First-principles data

Crystal	Symmetry	System	observed	Functional	Remark	Result
ordered Hf0.5Ti0.5MnIrAl	P-4m2, #115	Mössbauer signal from 193Ir nuclei	-	r²SCAN	-	quadrupole splitting ΔE_Q of Ir 0.39 mm/s; principal EFG component V_zz at the Ir site 2.20 ×10²¹ V/m²; η_Q(Ir) 0.99
V2CrFe	P4/mmm	-	-	r²SCAN	-	stiffness constant D in the magnon dispersion E = Dq² 9320 meV Å²; micromagnetic exchange constant 38 pJ/m
CdGa4As4Se	R3m, #160	fluorine at the selenium position	-	HSE	-	E(−/+) - E_VBM 0.83 eV; E_CBM - E(−/+) 0.28 eV
Sr3IrGe3	Cmcm, #63	Mössbauer signal from 193Ir nuclei	-	r²SCAN	-	quadrupole splitting ΔE_Q of Ir 2.95 mm/s; principal EFG component V_zz at the Ir site 17.7 ×10²¹ V/m²; η_Q(Ir) 0.71
Fe2Co4GaSi	R-3m, #166	-	-	r2SCAN with spin–orbit coupling	-	magnetocrystalline anisotropy coefficient 0.016 MJ/m³; magnetocrystalline anisotropy energy 0.0014 meV per magnetic atom
Co4Ni3Pt	Pmma, #51	-	-	r²SCAN	-	principal EFG component V_zz at the Pt site 2.55 ×10²¹ V/m²; η_Q(Pt) 0.02
Nb3WFe8	P3m1	-	-	r2SCAN with spin–orbit coupling	-	magnetocrystalline anisotropy coefficient 0.17 MJ/m³; magnetocrystalline anisotropy energy 0.021 meV per magnetic atom
Zr2Fe3Ni	P6_3/mmc, #194	-	-	r2SCAN with spin–orbit coupling	-	magnetocrystalline anisotropy coefficient 0.72 MJ/m³; magnetocrystalline anisotropy energy 0.13 meV per magnetic atom
Sr3SbN	P6_3/mmc, #194	-	-	HSE06 with spin–orbit coupling	-	electrical conductivity per relaxation time σ/τ of the undoped material at 900 K 0.00064 ×10¹⁸ per Ω m s
NiCrSe2	P2_1/c, #14	-	-	HSE	-	calculated VBM–CBM gap 0.7 eV
WRu2Ir	Cmcm	193Ir Mössbauer spectrum	-	r²SCAN	-	quadrupole splitting ΔE_Q of Ir -1.39 mm/s; principal EFG component V_zz at the Ir site -8.96 ×10²¹ V/m²; η_Q(Ir) 0.21
BaWO4-II	-	chlorine at the oxygen position, site 4e at 0.14 0.75 0.71, in the growth that favours it most	-	r2SCAN with HSE06 band edges	further charges may be stable	defect formation energy E^f for a mid-gap Fermi level 0.35 eV
Fe2IrGa	P4/mmm, #123	-	-	r²SCAN	-	principal EFG component V_zz at the Ir site -25.1 ×10²¹ V/m²; η_Q(Ir) 0.00; absolute value of the nuclear quadrupole coupling constant of iridium 494 MHz; maximum iridium nuclear quadrupole resonance (NQR) frequency 247 MHz
Sr3Mg2	R-3c, #167	-	-	r²SCAN	-	absolute value of the nuclear quadrupole coupling constant of magnesium 0.864 MHz; maximum magnesium nuclear quadrupole resonance (NQR) frequency 0.255 MHz
BaCdGe	P6_3/mmc, #194	-	-	r2SCAN with spin–orbit coupling	The undoped crystal's own electrons and holes change the coefficient by 10 μV/K or more up to 10²⁰ per cm³ at 300 K, up to 10²⁰ at 600 K and up to 10²⁰ at 900 K, and the second set's often at heavier doping and lower temperature too. Those values, of which some even have their sign reversed, hang on the overlap, and on giving electrons and holes the same relaxation time. r2SCAN can close a real gap. HSE06 gives these bands no gap	Seebeck coefficient α at 900 K without doping -1 μV K⁻¹
Sr2VN3	C2/c, #15	silicon at the vanadium position, in the growth that favours it most	-	r2SCAN with HSE06 band edges	-	defect formation energy E^f for a mid-gap Fermi level 0.28 eV
ScPtIn5	P4/mmm, #123	-	-	r²SCAN	-	principal EFG component V_zz at the Pt site 3.93 ×10²¹ V/m²; η_Q(Pt) 0.00
SmTl	P4/mmm, #123	-	-	r²SCAN	-	principal EFG component V_zz at the Tl site -28.8 ×10²¹ V/m²; η_Q(Tl) 0.00
Cs	Im-3m	-	C11 2.47 GPa (bcc, single crystal, 78 K), C12 2.06 GPa (cubic, single crystal, 78 K), C44 1.48 GPa (bcc, single crystal, 78 K)	optB86b-vdW	from a calculation that gave no moduli	c11 2.5 GPa; c12 2.1 GPa; c13 2.1 GPa; c33 2.5 GPa; c44 1.6 GPa; c66 1.6 GPa
TbTe3	Cmcm, #63	-	-	r2SCAN+rVV10	-	visible light transmission (VLT) through a 10 nm film 57 %
Hf8Ti2FeSb5	I422, #97	-	-	r2SCAN with spin–orbit coupling	-	local orbital moment on Ti for spin quantisation along the c axis -0.003 μB; hafnium orbital moment m_orb for S ∥ a -0.010 μB; titanium orbital moment m_orb for S ∥ a -0.001 μB
SrYMnS4	P-1, #2	-	-	HSE	-	calculated VBM–CBM gap 1.6 eV
ordered Mg0.2Cd0.8Se	R3m, #160	-	-	r2SCAN with spin–orbit coupling	-	n_i at 600 K 1.2e+14 cm^-3
3R-CuFeO2	-	-	band gap 1.5 eV (delafossite)	r2SCAN0	-	calculated VBM–CBM gap 3.0 eV
FeIr5In4	P4/mmm, #123	-	-	r2SCAN with spin–orbit coupling	-	magnetocrystalline anisotropy coefficient 0.88 MJ/m³; magnetocrystalline anisotropy energy 0.89 meV per magnetic atom
La2AlGe	Amm2, #38	-	-	r²SCAN	-	magnetic moment 0.0 Bohr magnetons per atom
Ba6IrO2	C2/m	-	-	r2SCAN+rVV10	-	magnetic moment 0.0 Bohr magnetons per atom
Y2Fe2RhIr2B4	Fmmm	193Ir Mössbauer spectrum	-	r²SCAN	-	quadrupole splitting ΔE_Q of Ir 4.15 mm/s; principal EFG component V_zz at the Ir site 24.0 ×10²¹ V/m²; η_Q(Ir) 0.88
YPt2Cu3	P6/mmm	-	-	r²SCAN	-	principal EFG component V_zz at the Pt site -10.5 ×10²¹ V/m²; η_Q(Pt) 0.00
Na2Au2Zn	Immm, #71	-	-	r²SCAN	-	principal EFG component V_zz at the Au site -34.1 ×10²¹ V/m²; η_Q(Au) 0.68
UAuGe	P6_3/mmc, #194	Mössbauer signal from 197Au nuclei	-	r²SCAN	-	quadrupole splitting ΔE_Q of Au 2.00 mm/s; principal EFG component V_zz at the Au site 18.9 ×10²¹ V/m²; η_Q(Au) 0.04
ZnSnSbAs	R3m, #160	-	-	r2SCAN+rVV10	-	vibrational Helmholtz free energy at 200 K -6 meV per atom